First-principles data

- In<sub>2</sub>Ga<sub>2</sub>P<sub>3</sub>As in No. 1, neutral Ga vacancy defect (site 4 of 4), 32-atom host supercell: DFT (LDA) (remark: doubtful) net spin moment of the cell 0.967 μB
- Al<sub>3</sub>PO<sub>7</sub> in No. 160, neutral Al vacancy defect, 33-atom host supercell: AM05+SOC net spin moment of the cell 2.999 μB, largest spin moment on one atom 0.548 μB, largest orbital moment on one atom, in size 0.013 μB
- Bi4Si3O12 in I-43d, B substituting for Si, 1 in 6: DFT (r2SCAN) net spin moment of the cell 0.999 μB, largest spin moment on one atom 0.094 μB
- NbCr<sub>2</sub>Se<sub>6</sub>, neutral Se vacancy defect (next to 2 Cr and 1 Nb) in a sheet, 27-atom host supercell: DFT (LDA) (remark: doubtful) net spin moment of the cell 14.46 μB
- M-yttrium tantalate, Ba incorporated on the Ta sublattice, 1 in every 4 substituted: DFT-PBEsol net spin moment of the cell 3 μB, largest spin moment on one atom 0.499 μB
- NiWO4 in P2/c, Ce substituting for W, 1 in 4: DFT-PBEsol (remark: not the ground state) net spin moment of the cell 6 μB, largest spin moment on one atom 1.360 μB
- VSb<sub>2</sub>Se<sub>4</sub> in No. 12, neutral Sb vacancy defect (site 1 of 2), 28-atom host supercell: EV93 net spin moment of the cell 8.99 μB, largest spin moment on one atom 2.409 μB
- TeSe3O in P1, I substituting for Se (site 4 of 6), 1 in 18: DFT-PBEsol (remark: doubtful: it relaxed to a cell whose proportions differ from the given one's by over 8%) net spin moment of the cell 0.673 μB, largest spin moment on one atom 0.150 μB